DFT results

r2SCAN predicts that Ru2TaTi3 in P4/mmm has an absolute value of eQV_zz/h at the ruthenium nucleus of 6.96 MHz and a maximum ruthenium nuclear quadrupole resonance (NQR) frequency of 2.09 MHz.

r2SCAN gives Pt3Ba2O8 in R-3m an effective mass of electrons in the (001) plane of 2.6 m_e and an electron effective mass me* along the c direction of 2.4 m_e.

r2SCAN gives TmH3 in P-3c1 an interband ε2 at 0.5 eV of 0.00, an interband ε2 at 0.75 eV of 0.00, an interband ε2 at 1 eV of 0.00, an interband ε2 at 1.25 eV of 0.00, an interband ε2 at 1.5 eV of 0.01 and an interband ε2 at 2 eV of 0.33.

r2SCAN gives Tl4Rb2O7 in P-31m an average Bader charge of Rb of 0.86 e, an average Bader charge of Tl of 1.52 e and an average Bader charge of O of -1.11 e.

r2SCAN gives AlNi5Sc12 in Immm an optical reflectivity R at 450 nm of 48 %, an optical reflectivity R at 550 nm of 53 %, an optical reflectivity R at 633 nm of 56 % and an optical reflectivity R at 650 nm of 56 %.

r2SCAN gives Zn5Cu2Pt in I4/mmm a plasma energy of 7.59 eV, an rms band velocity at the Fermi level of 11.0 ×10⁵ m/s, a ρ0λ product of 9.74 ×10⁻¹⁶ Ω m², a ħω_p,min of 6.93 eV, a largest principal value of ωp of 7.90 eV and a best-axis ρλ of 9.18 ×10⁻¹⁶ Ω m².

r2SCAN gives La4Mg3Ir2 in P2/m a C46 of -0.7 GPa.

r2SCAN predicts that Au2CoLa8 in C2/m has an atomic volume of 32.6 Å³/atom.

r2SCAN gives Al3AuHf2 in Fmmm a product of resistivity and electron mean free path along the least favourable axis of 41.8 ×10⁻¹⁶ Ω m².

r2SCAN predicts that ScTa2Ru in Immm has an interband ε2 at 0.5 eV of 38, an interband ε2 at 0.75 eV of 30, an interband ε2 at 1 eV of 32, an interband ε2 at 1.25 eV of 28, an interband ε2 at 1.5 eV of 23 and an interband ε2 at 2 eV of 29.

r²SCAN+U gives CrTaO4 in Cmmm a ⟨V_Bader⟩(Cr) of 7.8 Å^3, a ⟨V_Bader⟩(Ta) of 9.0 Å^3 and a ⟨V_Bader⟩(O) of 12.1 Å^3.

r²SCAN+rVV10 predicts that Cs5SiP3 in Pnma has a modulus of rigidity of 8.6 GPa, a Young modulus of 22.3 GPa, a Poisson ratio (ν) of 0.30, a ρ of 4.05 g/cc, a bulk modulus of 18.5 GPa and an AU of 0.32.

r2SCAN gives CdRu4Sc5 in P4/mmm an interband ε2 at 3 eV of 13 and an interband ε2 at 5 eV of 12.

r2SCAN gives Cu4Zn in C2/m an interband ε2 at 0.5 eV of 29, an interband ε2 at 0.75 eV of 8.1, an interband ε2 at 1 eV of 3.7, an interband ε2 at 1.25 eV of 2.2, an interband ε2 at 1.5 eV of 1.5 and an interband ε2 at 2 eV of 3.0.

r2SCAN gives AlLa9Ge3S21 in R3 a minimum germanium–sulfur bond distance d_min of 2.18 Å, a minimum aluminum–sulfur bond distance d_min of 2.46 Å and a minimum lanthanum–sulfur bond distance d_min of 2.81 Å.

r²SCAN+rVV10 predicts that Zr5P2S4 in R-3m has an average Bader charge of Zr of 1.77 e, an average Bader charge of P of -1.83 e and an average Bader charge of S of -1.29 e.